| crystal | case | method | remark | E$_{B}$(In 3d5/2) − E$_{B}$(substrate In 3d5/2) [eV] | In 3d5/2 XPS shift due to initial-state effects, measured from the substrate's own peak [eV] | final-state component of the In 3d5/2 CLS (referenced to the substrate line) [eV] |
|---|---|---|---|---|---|---|
| amorphous InGaZnO$_{4}$ with a surface OH density of 6.9 nm⁻² | surface In atom (bonded to 4 O, and to Cl of the adsorbate; 1.3 Å below the adsorbate-free surface's top heavy atom) beside intact adsorbed TiCl4, surface coverage 0.86 nm⁻² | r2SCAN ΔSCF on r2SCAN+rVV10 geometries | its lab check passed, but had no case like this; one small patch, and a learned potential made the glass; the surface is metastable, as it has a lower form; a bond of the surface opens | 0.73 | 0.58 | 0.15 |